Calculated properties

- MoSnSe₄ [Cm, monoclinic], neutral point defect Va_Se (next to 2 Mo and 1 Sn), 36-atom cell, from the pure elements: HSE06 (remark: doubtful: it includes the strain energy of another functional's geometry) defect formation energy 0.97 eV
- NbZrCN [Pmm2, orthorhombic], neutral point defect Va_Zr (next to 2 C and 4 N), 32-atom cell, from the pure elements: PET-OMat-S (machine-learned potential) defect formation energy 3.97 eV
- Sn₈Ge₇Si [P3m1, trigonal], neutral point defect Va_Sn (site 4 of 8), 48-atom cell, from the pure elements: LDA (remark: doubtful: it includes the strain energy of another functional's geometry) defect formation energy 1.71 eV
- NiZr₂Si₃ [Fmmm, orthorhombic], neutral point defect Va_Zr (next to 2 Ni and 10 Si), 24-atom cell, from the pure elements: GGA-PBEsol defect formation energy 4.11 eV
- Ga₂Sr₃As₄ [C2/c, monoclinic], neutral point defect Gaᵢ, 36-atom cell, from the pure elements: r²SCAN+D3(BJ) (remark: doubtful: it includes the strain energy of another functional's geometry) defect formation energy 1.99 eV
- Sn4GeS4Se6 [P3m1], neutral S vacancy (site 1 of 4), 45-atom cell, from the pure elements: MS-PBEl (remark: doubtful: it includes the strain energy of another functional's geometry) defect formation energy -0.68 eV
- NbMo3SSe7 [P3m1], neutral Mo vacancy (site 2 of 3), 36-atom cell, from the pure elements: HSE06 (remark: doubtful: it includes the strain energy of another functional's geometry) defect formation energy 6.22 eV
- AlRu₂Ti [P4/mmm, tetragonal], neutral point defect Al_Ti, 32-atom cell, from the pure elements: r²SCAN defect formation energy 0.16 eV
- Ga₂ZnZr [P4/mmm, tetragonal], neutral point defect Va_Zn, 32-atom cell, from the pure elements: PET-OMat-S (machine-learned potential) defect formation energy 0.77 eV
- In₃Pd₂Ca₃Ge [P31m, trigonal], neutral point defect In_Ca, 27-atom cell, from the pure elements: HSE06 (remark: doubtful: it includes the strain energy of another functional's geometry) defect formation energy 0.98 eV
- Zr6GaAl [P-6m2], neutral Zr vacancy (site 1 of 2), 24-atom cell, from the pure elements: r²SCAN+SOC defect formation energy 1.88 eV
- AlIn₇As₃Sb₅ [P3m1, trigonal], neutral point defect Sbᵢ, 48-atom cell, from the pure elements: PET-OMat-S (machine-learned potential) defect formation energy 1.97 eV
- Pd3Bi2S2 [I213], neutral Bi interstitial, 28-atom cell, from the pure elements: GGA-PBEsol defect formation energy 2.78 eV
- TaNbAsP [Pc], neutral P vacancy (next to 4 Nb and 2 Ta), 32-atom cell, from the pure elements: GGA-PBEsol defect formation energy 4.81 eV
- Al₂AsSb [Pmc2₁, orthorhombic], neutral point defect Va_Al (site 2 of 2), 64-atom cell, from the pure elements: MACE-MPA-0 (machine-learned potential) defect formation energy 2.05 eV
- MnAc₂O₂Se₂ [P1̄, triclinic], neutral point defect Oᵢ, 28-atom cell, from the pure elements: GGA-PBEsol defect formation energy -1.24 eV